Simulation summary

r²SCAN gives InAu₆Cu in P4/mmm a states at Fermi level with spin-orbit coupling of 0.32 per eV per atom.
r²SCAN gives Na3TiIr3S8 in R-3m a mean Bader charge (Na) of 0.86 e, a mean Bader charge (Ti) of 1.90 e, a mean Bader charge (Ir) of 0.62 e and a mean Bader charge (S) of -0.79 e.
r²SCAN gives MgZn10In in Pmmm a nearest neighbours (Zn–Zn) of 2.53 Å, a nearest neighbours (Mg–Zn) of 2.98 Å and a nearest neighbours (Zn–In) of 3.01 Å.
r²SCAN gives Zn₃CaBa₃ in Cmcm an electrons per atom (filled shells, Ba 5p) of 6.0, a band centre from the Fermi level (filled shells, Ba 5p) of -14.28 eV, an electrons per atom (filled shells, Zn 3d) of 10 and a band centre from the Fermi level (filled shells, Zn 3d) of -7.31 eV.